4H-CSi, F_C-N_C associate, 4H polytype, charge -1, spin 1/2, on the hexagonal site of C and the quasi-cubic site of C, about C1 symmetry, nucleus: C with 4 Si at 1.88 to 1.93 Å, 1.93 Å from the atom with the most spin
functional: HSE06
smallest-magnitude principal component of the carbon-13 HFC tensor: 22.8 MHz
A(¹³C) principal value (second largest in magnitude): 23.0 MHz
¹³C hyperfine principal value A_zz (largest in magnitude): 31.4 MHz
core contribution to A_iso(¹³C): -1.94 MHz